Crystal, Space group, Case, Theory, Remark, Result, measured
MgZn3S2Se2, R3m, -, HSE06, -, computed direct band gap 2.637 eV, -
Ca2LaInS4, P2/m, +1.2% biaxial strain in the (001) plane, r2SCAN, doubtful: the gap is so narrow that the bands may be crossed or inverted, computed direct band gap 0.780 eV, -
wurtzite CdSe, -, +1.2% uniaxial strain along [1-100], HSE06, -, computed direct band gap 1.504 eV; hole effective mass mh* harmonically averaged over directions 0.331 mₑ; strain-induced change in total energy 0.600 meV per atom; uniaxial tensile stress (negative in compression) 0.556 GPa, "unstrained CdSe (P63mc): band gap 1.7 eV (300 K), hole mass 0.6 m_e"
C₁₃H₆F₃I₂N, P2₁2₁2₁, -, B1WC, -, computed direct band gap 3.437 eV, -
Ba2Al2O5, P4/mmm, at 20 GPa, SCAN, -, computed direct band gap 1.363 eV, -
BGaN₂, R3m, -, PBEsol, -, computed direct band gap 2.942 eV, -
Pb₆SSe₄Te, P3m1, -, r2SCAN, -, computed direct band gap 0.717 eV, -
Ag₆AsPS₆, R3, at 1 GPa, r2SCAN, -, computed direct band gap 1.903 eV, -
GeI₄Na₂, I4/mmm, -, HSE06, -, computed direct band gap 1.084 eV, -
tetragonal perovskite KNbO₃, -, -, HSE06, -, computed direct band gap 3.901 eV, -
AsNa₂O₄Tl, I4̄2m, on the lattice of Na2TlPO4, DSH, -, computed direct band gap 5.711 eV, -
O₄SbYb, I4₁/amd, -, HSE06, 4f levels left out, computed direct band gap 4.262 eV; Hill shear modulus 54.46 GPa; Hill Young's modulus EH 145.1 GPa; elastic constant C11 241.6 GPa; elastic constant C12 65.07 GPa; elastic constant C13 98.92 GPa, -